BiSiTe3 [R-3, No. 148] by r²SCAN -> largest principal effective mass of holes 0.52 m_0, energy separation between the highest and second-highest valence bands at the VBM k-point 0.96 eV, smallest vertical gap to the next band up among states near the conduction band edge 0.49 eV, smallest separation ΔE_min to the next band for near-edge hole states 0.86 eV, electron Fermi surface complexity factor (r2SCAN) 1.0